Me3In adsorbed on clean Re(0001), coverage 0.95 per nm², reacted: split into InCH3 (on Re) and 2 × CH3 (on Re), 2 In-C bonds opened; r2SCAN+rVV10; net Bader charge on the adsorbate's original atoms: -0.59 e; Δφ upon adsorption: -1.11 eV
amorphous In-Ga-Zn-O (In:Ga:Zn = 10:1:1), O atom (bonded to 3 In; 3.70 Å from the defect) at interstitial H (charge -1; as H on metal; nearest metals In at 1.9 Å, In at 2.1 Å, Ga at 2.3 Å, Ga at 2.6 Å and In at 2.8 Å); LAK on r2SCAN geometries (remark: such values missed their lab check; a learned potential made the glass; usually not the lowest form at this charge); electric quadrupole coupling constant C_Q of the O-17 nucleus: -3.16 MHz
amorphous oxide of Ga and Zn in the atomic ratio 1:2, H atom (neighbours Zn at 1.55 Å (which has 3 O); nearest O at 2.56 and 2.77 Å) at interstitial H (charge -1; as H on metal; nearest metals Zn at 1.6 Å, Ga at 2.9 Å, Zn at 3.0 Å, Zn at 3.2 Å and Ga at 3.4 Å); HSE06 on r2SCAN geometries (remark: such values missed their lab check, which had only other elements; a learned potential made the glass; usually not the lowest form at this charge); C_Q (e²qQ/h) of ²H: 0.072 MHz; EFG tensor asymmetry: 0.01
tetragonal dizirconium silicide in I4/mcm, site-exchange disorder, long-range order parameter 0.74, where 1 is ordered and 0 random; r2SCAN on PBEsol geometries; density of states at the Fermi level: 0.60 states/(eV atom); ΔE per atom with respect to the ideal crystal: 0.254 eV atom⁻¹
aqueous cleavage of the Ge-Ge bond of Ge(OGeH3)(GeH3)2-GeH3 (a cluster model of germanium under its native oxide) by water, 3 further explicit waters, in pure water, associative path; B3LYP-D4/C-PCM (remark: this method missed its lab check; ωB97M-V's barriers for Ge and SiGe are far above those from measured etch rates); ΔG at 25 °C from the lower to the upper of the two points defining the ωB97M-V barrier: 148.3 kJ mol⁻¹
rutile germanium dioxide in P42/mnm, rhodium incorporated on the germanium sublattice (Rh_Ge), net spin 2 μB at charge +1 and 1 μB at charge 0; DFT-HSE06 (remark: such barriers missed their lab check, and real ones can be far lower); classical activation energy for electron capture at charge +1, from the CC diagram: 1.96 eV; Marcus barrier for electron capture in charge state +1: 2.11 eV; classical activation energy for hole capture at charge 0, from the CC diagram: 0.00 eV; Marcus barrier for hole capture in charge state 0: 0.00 eV
α-alumina in R-3c, magnesium incorporated on the aluminum sublattice neighboring calcium incorporated on the aluminum sublattice (Mg_Al–Ca_Al), in its lowest form at each charge; DD-r2SCAN (remark: the pair may not be bound; not checked against measurements); relaxation volume ΔV_rel of the -2 charge state, Fermi energy at the valence band edge: 17.4 Å3; relaxation volume at charge -2, Fermi level at the bottom of the conduction band: 1.3 Å3; dΔE_f/dε for (001) in-plane biaxial strain (positive in tension), q = -2, εF = 0 at the VBM: -740 meV/%; strain derivative of the defect formation energy for uniaxial stress along [100] (tensile strain positive), charge state -2, EF at the VBM, minimum over defect orientations: -275 meV/%; maximum strain derivative of the defect formation energy over orientations, uniaxial tension along [100], charge state -2, Fermi level at the VBM: -249 meV/%
amorphous oxide of In and Zn in the atomic ratio 1:2, O atom (bonded to 2 In and 2 Zn; to 2 In and 1 Zn without the defect; 3.63 Å from the defect) at an O vacancy with one H 4.2 Å away (charge -1; as H on metal; the missing O was bonded to 2 In and 2 Zn; the metals nearest to the vacant site are In at 1.6 Å, Zn at 2.0 Å, Zn at 2.5 Å, In at 3.1 Å and Zn at 3.3 Å); DFT-r2SCAN (remark: not checked against measurements; a learned potential made the glass; it may ionize in a larger cell; metals trap two of the electrons, and in HSE06 such forms are almost never as stable as charge +1; without the cell's charged background, about 0.2 eV higher per unit of positive charge; with the core hole its sign may differ); initial-state O 1s core-level shift (CLS) from the mean O binding energy in the defect-free film: -0.24 eV; defect-induced initial-state shift in the O 1s binding energy of the same atom: 0.28 eV
amorphous In-Ga-Zn-O (In:Ga:Zn = 1:3:6), Ga atom (bonded to 3 O and 1 H; to 4 O without the defect; 1.69 Å from the defect) at an O vacancy holding one H (charge +1; as H on metal; the missing O was bonded to 2 Ga and 1 Zn; nearest metals Ga at 1.8 Å, Ga at 1.8 Å, Zn at 2.6 Å, Zn at 3.2 Å and Ga at 3.4 Å); HSE06 on r2SCAN geometries (remark: such values missed their lab check; a learned potential made the glass); C_Q(⁷¹Ga): 19.2 MHz
amorphous In-Ga-Zn-O (In:Ga:Zn = 1:1:4), Ga atom (bonded to 5 O; to 4 O without the defect; 2.71 Å from the defect) at interstitial H (charge +1; as a hydroxyl; nearest metals Zn at 2.3 Å, Ga at 2.6 Å, Ga at 2.7 Å, In at 2.9 Å and Zn at 2.9 Å); HSE06 on r2SCAN geometries (remark: such values missed their lab check; a learned potential made the glass); C_Q(⁷¹Ga): 27.6 MHz
ferroelectric orthorhombic hafnium oxide, interstitial hydrogen atom neighboring strontium incorporated on the hafnium sublattice (H_i–Sr_Hf), charge 0, spin 1/2, about C1 symmetry, nucleus: O with 1 O at 2.06 Å, 2 Hf at 2.08 to 2.09 Å and 1 Sr at 2.32 Å, with the most spin; r2SCAN on HSE06 geometries (remark: this charge is never the stable one; the electron may be partly the host's own; in a test radical the isotropic part was over 25% off the all-electron value); ¹⁷O A_iso: -87.0 MHz; anisotropic ¹⁷O hyperfine coupling constant b (A∥ = a + 2b): -91.5 MHz
Cl:Si0.5Ge0.5(100)-(2×1) with both atoms of every dimer singly Cl-terminated, surface Si atom (bonded to 2 Si and Ge, and to F of the adsorbate; 3.5 Å below the adsorbate-free surface's top heavy atom) beside reacted F2 (split into 2 × F (on Si)), coverage 0.82 per nm²; HSE06 ΔSCF on r2SCAN+rVV10 geometries (remark: one random arrangement of the alloy; other products may be lower); BE(Si 2p3/2) relative to E_vac of the surface prior to adsorption (single-line experimental calibration): 106.45 eV; binding energy offset of the silicon 2p3/2 photoemission peak from the substrate's own peak: 1.02 eV
zinc-blende indium phosphide in F-43m, vacancy on the phosphorus sublattice neighboring nitrogen incorporated on the phosphorus sublattice (V_P–N_P), in its lowest form at each charge; DFT-r2SCAN; minimum eigenvalue of the elastic dipole tensor P(q = +3), electron chemical potential at the VBM (positive for a defect that expands the host): -0.3 eV; middle principal elastic dipole moment at charge +3, Fermi level at VBM (sign convention: positive expands the crystal): 0.4 eV; largest eigenvalue of the defect force-dipole tensor at charge +3, with the Fermi level at the valence band edge (positive when the defect expands the lattice): 4.2 eV
monoclinic zirconia in P21/c, silicon incorporated on the zirconium sublattice neighboring niobium incorporated on the zirconium sublattice (Si_Zr–Nb_Zr), charge -1, spin 1, about C1 symmetry, nucleus: Si with 4 O at 1.65 to 1.69 Å, part of the defect, 3.6 Å from the atom with the most spin; DD-PBE0 on HSE06 geometries (remark: the isotropic part lacks core polarization); isotropic part of the ²⁹Si hyperfine tensor: -9.71 MHz; anisotropic ²⁹Si hyperfine constant b (A∥ = a + 2b): -0.54 MHz
cubic cobalt disilicide in Fm-3m, (111) cleavage with Mn replacing Co atoms at the fracture plane, fluorite-type structure, 2.05 Mn per nm² or 1 per 4 primitive cells of the plane, neutral cell, cut between atomic planes 1.53 Å apart, with Si outermost on both sides; DFT-r2SCAN; largest site magnetic moment with the two halves moved rigidly far apart: 2.22 Bohr magnetons
uncovered (0001) face of cobalt, C atom (bonded to 3 H and C; 3.8 Å above the adsorbate-free surface's top heavy atom) of intact adsorbed AlEt3, coverage 1.19 per nm²; r2SCAN on r2SCAN+rVV10 geometries (remark: partly dissociated, with a bond stretched by over 18%; at best metastable, as a reacted form is lower); Bader atomic charge q(C) in the electronic ground state: 0.01 e